compound	system	method	remark	result
OH-terminated amorphous HfO2 (6.7 OH nm⁻²)	reaction HfCl4 → HfCl3* + Cl* at a full inhibitor layer of 1,2,4-triazole (bound by triazole + OH* → C2H2N3* + H2O; 4.2 per nm²), in-plane cell area 1.19 nm²	optB88-vdW//r2SCAN+rVV10	not checked against measurements; one patch of a glass that a learned potential made	energy of the transition state with respect to the separated reactants 0.76 eV; activation barrier relative to the adsorbed state 2.21 eV; shift of the transition-state energy by the inhibitor, inhibited less uninhibited surface, each at its best site 2.76 eV; reaction energy from the separated reactants to the adsorbed products -0.10 eV
OH-terminated amorphous SiO2 (4.1 OH nm⁻²)	reaction Mo(MeCp)(CO)2(NO) → Mo(MeCp)(CO)(NO)* + CO (Mo(MeCp)(CO)2(NO) = dicarbonyl(methylcyclopentadienyl)(nitrosyl)molybdenum) at a full inhibitor layer of acetic acid (bound by AcOH + OH* → C2H3O2* + H2O; 3.4 per nm²), less one molecule per cell,, in-plane cell area 1.45 nm²	optB88-vdW//r2SCAN+rVV10	not checked against measurements; an unconfirmed saddle; one patch of a glass that a learned potential made; the slab has a lower form	energy of the transition state with respect to the separated reactants 0.80 eV; activation barrier relative to the adsorbed state 1.75 eV; shift of the transition-state energy by the inhibitor, inhibited less uninhibited surface, each at its best site 0.13 eV